2H-AlN, nearest-neighbor Sc_Al–V_N pair, charge +3, atom: N with 3 Al at 1.88 to 1.89 Å and 1 Sc at 2.00 Å, 2.0 Å from the defect by r2SCAN ΔSCF (remark: such values missed their lab check) => core-level N 1s binding-energy shift (relative to the perfect crystal) 1.03 eV, initial-state part of the N 1s shift (relative to the perfect crystal) 1.25 eV, final-state (screening) part of the N 1s shift (relative to the perfect crystal) -0.22 eV
β-Si₃N₄, nearest-neighbor Hf_Si–V_N pair, charge +3, on the N site with 3 Si at 1.73 Å, atom: N with 2 Si at 1.72 to 1.73 Å and 1 Hf at 1.98 Å, 2.0 Å from the defect by HSE06 ΔSCF on r2SCAN geometries (remark: such values missed their lab check) => core-level N 1s binding-energy shift (relative to the same site in the perfect crystal) 0.82 eV, core-level N 1s binding-energy shift (relative to the mean over N's sites in the perfect crystal) 0.92 eV
hexagonal La₂O₃(0001) hydroxylated to 10.0 OH groups/nm², N atom (in C7H12NOZr; bonded to 2 C and Zr; accepting an H bond from O) of the adsorbed product of the step O-Zr(C5H5)(NMe2)2* + H2O → O-Zr(C5H5)(NMe2)(OH)* + HNMe2 (earlier: ZrCp(NMe2)3 binds at O-H and loses NMe2 as HNMe2), adsorption density 0.83 nm⁻² by PBEsol ΔSCF on r2SCAN+rVV10 geometries (remark: not checked against measurements; one of several forms of this termination; the surface is metastable, as it has a lower form; the product may have lower forms; a little less sure, as it converged slowly) => core-level N 1s binding-energy shift (relative to N bonded to 2 C and Zr in gaseous ZrCp(NMe2)3, a mean over 3 such atoms) -1.92 eV
bare W(110) slab, N atom (bonded to 2 C and Zr, and to W of the surface; one of 3 alike) of intact adsorbed Zr(NMe2)4, adsorption density 0.88 nm⁻² by r2SCAN ΔSCF on r2SCAN+rVV10 geometries (remark: not checked against measurements; at best metastable, as a reacted form is lower) => core-level N 1s binding-energy shift (relative to N bonded to 2 C and Zr in gaseous Zr(NMe2)4, after adding the adsorbate-free surface's work function) 0.71 eV, initial-state part of the N 1s shift (relative to N bonded to 2 C and Zr in gaseous Zr(NMe2)4, after adding the adsorbate-free surface's work function) 2.81 eV, final-state (screening) part of the N 1s shift (relative to N bonded to 2 C and Zr in gaseous Zr(NMe2)4, after adding the adsorbate-free surface's work function) -2.10 eV
(0001) GaN capped with Al₂SiO₅, N atom (bonded to 1 Ge at 1.90 Å and 3 Ga at 1.98 to 2.00 Å; bonded to the added Ge; 1.5 Å into the GaN from the interface at the Ga face (0001) of GaN) at a Ga dangling bond (backed by three N) with Ge in place of the Ga (charge +1; spin moment 1 μB; 0.9 Å into the GaN from the interface at the Ga face (0001) of GaN) in a stack by r2SCAN ΔSCF on HSE06 geometries (remark: atoms' shifts narrowly missed their lab check; one small model of the interface; the mean of any spin-split line) => core-level N 1s binding-energy shift (relative to the same atom without the defect) 0.91 eV
h-BN, nearest-neighbor V_B–Hᵢ pair, at the measured lattice, charge -2, atom: N with 1 H at 1.06 Å and 2 B at 1.40 to 1.41 Å, 1.1 Å from the defect by HSE06 ΔSCF on r2SCAN geometries (remark: such values missed their lab check) => core-level N 1s binding-energy shift (relative to the perfect crystal) -2.65 eV
bare Cu(111) slab, N atom (bonded to 2 C and W, and to Cu of the surface; one of 2 alike) of intact adsorbed W(NtBu)2(NMe2)2, adsorption density 0.67 nm⁻² by r2SCAN ΔSCF on r2SCAN+rVV10 geometries (remark: not checked against measurements) => core-level N 1s binding-energy shift (relative to N bonded to 2 C and W in gaseous W(NtBu)2(NMe2)2, after adding the adsorbate-free surface's work function) 0.19 eV, initial-state part of the N 1s shift (relative to N bonded to 2 C and W in gaseous W(NtBu)2(NMe2)2, after adding the adsorbate-free surface's work function) 2.27 eV, final-state (screening) part of the N 1s shift (relative to N bonded to 2 C and W in gaseous W(NtBu)2(NMe2)2, after adding the adsorbate-free surface's work function) -2.08 eV
α-cristobalite SiO2(101) with 4.9 single silanols per nm², N atom (in C6H18MoN3; bonded to 2 C and Mo; accepting an H bond from O; one of 3 alike) of the adsorbed product of the step O-H* + Mo(NMe2)4 → O-Mo(NMe2)3* + HNMe2, coverage 0.61 per nm² by r2SCAN ΔSCF on r2SCAN+rVV10 geometries (remark: not checked against measurements; the product may have lower forms) => core-level N 1s binding-energy shift (relative to N bonded to 2 C and Mo in gaseous Mo(NMe2)4) 0.74 eV, initial-state part of the N 1s shift (relative to N bonded to 2 C and Mo in gaseous Mo(NMe2)4) 1.23 eV, final-state (screening) part of the N 1s shift (relative to N bonded to 2 C and Mo in gaseous Mo(NMe2)4) -0.49 eV